DFT results

vacancy-ordered double perovskite cesium chlorostannate | GLLB-SC (remark: doubtful) | hole effective mass (harmonic mean over directions): 2.335 mₑ
cubic Na3AgO in Pm-3m, No. 221, under biaxial strain of -2.4% in the (001) plane | MACE-MPA-0 (machine-learned potential) | volume: 20.2 Å^3/atom
CdCl2-type nickelous chloride | r²SCAN (remark: doubtful: it includes the strain energy of another functional's geometry) | E_f: -1.05 eV per atom [measured: formation enthalpy = -75.5 kcal/mol, or -1.09 eV/atom (298 K)]
L10 NiCu in P4/mmm, No. 123, under biaxial strain of -0.8% in the (001) plane | PET-OMat-S (machine-learned potential) (remark: without LO-TO splitting) | highest-frequency Γ mode without LO–TO splitting: 281 1/cm
rhombohedral PbCdS2 in R-3m, No. 166 | LAK | calculated E_g^dir: 1.894 eV
hexagonal TiCu in P-6m2, No. 187 | EAM (force field) (remark: doubtful: it relaxed to a cell whose proportions differ from the given one's by over 8%) | K_0: 97 GPa
trigonal Cu2InScO4 in P-31m, No. 162, under uniaxial strain of +3% in the [0001] direction | GGA-PBEsol | calculated E_g^dir: 1.006 eV
hexagonal WReSe4 in P-6m2, No. 187 | DFT-LDA | DOS near E_F (about ±0.2 eV): 0.558 states/eV per atom